Task: estimate the PBEsol result for t-phase Hf0.5Zr0.5O2 (space group P42/nmc) with 3.12 cation% Sr and 3.12 cation% W (cell and ions relaxed to zero stress, single Hf15Zr15SrWO64 SQS cell) (remark: not checked against measurements).
Answer: computed band-gap energy (counting any defect levels) 2.90 eV

Task: estimate the HSE06 on r2SCAN+rVV10 geometries result for polar o-phase (Pca21) HfO2 containing uncompensated O vacancies at a site concentration of 1.56% ((001) orientation, 0% equibiaxial strain, Hf32O63 simulation cell, homogeneous P reversal via polar/spacer layer role exchange).
Answer: computed band-gap energy (at the transition state) 2.69 eV

Task: estimate the r²SCAN result for the antipolar Pbca phase of HfO2 with Lu substituted on 6.25% of the cation sites and 1.56% of the O sites vacant for charge compensation (epitaxial constraint: polar phase (111), biaxial strain +2%, orientation of lowest energy for this phase, 1 SQS, Hf30Lu2O63) (remark: not checked against measurements).
Answer: computed band-gap energy (counting any defect levels) 4.46 eV

Q: What does LDA give for Nd/Al co-doped CaTiO3 perovskite (6 Nd replacing Ca and 6 Al replacing Ti per 8 f.u.) (single SQS cell, no applied stress, Pm space group) (remark: not checked against measurements; 4f levels left out)?
A: The computed band-gap energy is 2.95 eV.

Q: What does r2SCAN+rVV10 give for layered hexagonal (held flat) AlN with B on 4.17% of the cation sites and La on 4.17% of the cation sites (stress-free, one quasi-random Al44B2La2N48 cell) (remark: the same calculation in HSE06 missed its lab check)?
A: The computed band-gap energy (counting any defect levels) is 2.96 eV.

Task: estimate the HSE06 on r2SCAN+rVV10 geometries result for zincblende GaN with 4.17% of the anion sites occupied by P (unstrained Ga48P2N46 supercell) (remark: this method missed its lab check).
Answer: computed band-gap energy (counting any defect levels) 2.69 eV

Q: What does HSE06 on r2SCAN+rVV10 geometries give for a single PtSe2 sheet placed on a single polar sheet of CuBiP2S6 (√3×√3 PtSe2 on the Cu-free side of the 1×1 polar layer, rotated 30°, polar layer strained to match and polarized away from the interface) (remark: not checked against measurements)?
A: The computed band-gap energy is 1.91 eV.

Q: What does HSE06 on r2SCAN+rVV10 geometries give for the polar Pca2₁ phase of ZrO2 with 6.25 cat.% Sc and 3.12 cat.% W (cell relaxed to zero stress, single Zr29Sc2WO64 SQS, all units switched together via the tetragonal structure)?
A: The computed band-gap energy (at the transition state) is 4.28 eV.

Q: What does r2SCAN+rVV10 give for Cr-substituted GaN in the rocksalt structure (Cr cation-site fraction 8.33%) (cell and ions relaxed to zero stress, single Ga44Cr4N48 SQS cell) (remark: the same calculation in HSE06 missed its lab check; an electronic state is unsure)?
A: The computed band-gap energy (counting any defect levels) is 1.10 eV.

Task: estimate the HSE06 on r2SCAN+rVV10 geometries result for ZrO2 in the polar orthorhombic Pca2_1 phase ((101) layer, +3% biaxial strain, lowest polarization-inversion path found with no constraint on the path, 32 formula units).
Answer: computed band-gap energy (at the transition state) 5.48 eV

Task: estimate the HSE06 on r2SCAN+rVV10 geometries result for polar orthorhombic HfO2 (space group 29) with a cation-site Ti fraction of 12.5% (film orientation (111), biaxial strain -2%, one Hf28Ti4O64 SQS, switching path: uniform, via Pbcm, oxygen through the cation planes).
Answer: computed band-gap energy (at the transition state) 4.73 eV

Q: What does HSE06 on r2SCAN+rVV10 geometries give for wurtzite ZnO with Se on 4.17% of the anion sites (stress-free, Zn48O46Se2 cell) (remark: this method missed its lab check)?
A: The computed band-gap energy (counting any defect levels) is 2.28 eV.

Task: estimate the HSE06 result for wurtzite AlN with Mg on 25% of the cation sites and Hf on 25% of the cation sites, with the dopants filling adjacent basal planes in turn (stress-free, Al24Mg12Hf12N48 cell) (remark: this method missed its lab check).
Answer: computed band-gap energy (counting any defect levels) 3.12 eV

Task: estimate the HSE06 on r2SCAN+rVV10 geometries result for the non-polar Pbcn phase of Hf0.75Zr0.25O2 with 6.25% of the cations replaced by Mg and 3.12% of the O sites vacant for charge compensation (cell and ions relaxed to zero stress, single Hf23Zr7Mg2O62 SQS cell) (remark: not checked against measurements).
Answer: computed band-gap energy (counting any defect levels) 5.46 eV

Task: estimate the r2SCAN+rVV10 result for ZrO2:Ca (6.25 cat%) in the monoclinic P21/c phase with compensating V_O on 3.12% of sites (epitaxial constraint: polar phase (001), biaxial strain +2%, orientation of lowest energy for this phase, 1 SQS, Zr30Ca2O62) (remark: not checked against measurements).
Answer: computed band-gap energy (counting any defect levels) 3.82 eV

Q: What does r2SCAN+rVV10 give for a bilayer of GaSe-type GaInS2 (S-Ga-In-S from the bottom) on PtSe2 in AbC BaaB stacking (sites lettered from the bottom, anions in capitals, strained to a common lattice) (remark: not checked against measurements)?
A: The computed band-gap energy is 1.50 eV.

Q: What does r2SCAN+rVV10 give for Ruddlesden-Popper Sr4Ti3O10 with 1 Pb for Sr in 2 formula units (stress-free, space group P1) (remark: not checked against measurements)?
A: The computed band-gap energy is 1.75 eV.

Q: What does HSE06 on r2SCAN+rVV10 geometries give for antipolar o-ZrO2 (Pbca) with Sn substituted at 6.25% of the cation sites (epitaxial constraint: polar phase (001), biaxial strain +2%, orientation of lowest energy for this phase, 1 SQS, Zr30Sn2O64) (remark: not checked against measurements)?
A: The computed band-gap energy (counting any defect levels) is 5.19 eV.

Task: estimate the HSE06 on r2SCAN+rVV10 geometries result for (Y, Gd)-codoped ZrO2 in the antipolar Pbca structure (3.12% and 3.12% cation substitution, respectively, with compensating vacancies at 1.56% of O sites) (cell and ions relaxed to zero stress, single Zr30YGdO63 SQS cell) (remark: not checked against measurements; 4f levels left out).
Answer: computed band-gap energy (counting any defect levels) 4.92 eV

Task: estimate the r2SCAN+rVV10 result for cubic rocksalt (B1) AlN with gallium and gadolinium substituting 4.17% and 4.17% of the cations, respectively (cell and ions relaxed to zero stress, single Al44Ga2Gd2N48 SQS cell) (remark: the same calculation in HSE06 missed its lab check; 4f levels left out).
Answer: computed band-gap energy (counting any defect levels) 4.20 eV

Q: What does LDA give for layered hexagonal (held flat) Zn0.67Mg0.33O with Y on 12.5% of the cation sites and compensating vacancies on 6.25% of the cation sites (stress-free, one quasi-random Zn23Mg16Y6O48 cell) (remark: the same calculation in HSE06 missed its lab check)?
A: The computed band-gap energy (counting any defect levels) is 1.37 eV.

Q: What does HSE06 on r2SCAN+rVV10 geometries give for the polar Pca2₁ phase of Hf0.5Zr0.5O2 with 3.12 cat.% Sc and H on 1.56% of anion sites (cell and ions relaxed to zero stress, single Zr16Hf15ScO63H SQS cell) (remark: not checked against measurements)?
A: The computed band-gap energy (counting any defect levels) is 5.65 eV.

Task: estimate the LDA result for rocksalt SrO with 2 Sr replaced by Ba in a supercell of 16 formula units (one quasi-random cell, stress-free, space group Fmmm) (remark: not checked against measurements).
Answer: computed band-gap energy 2.69 eV

Task: estimate the HSE06 on r2SCAN+rVV10 geometries result for polar orthorhombic ZrO2 (Pca2₁) with N on 3.12% of anion sites, charge-compensated by vacancies on 1.56% of O sites (in-plane lattice fixed to that of the (111)-oriented polar phase under 0% biaxial strain, own lowest-energy orientation, Zr32O61N2 supercell) (remark: not checked against measurements).
Answer: computed band-gap energy (counting any defect levels) 4.64 eV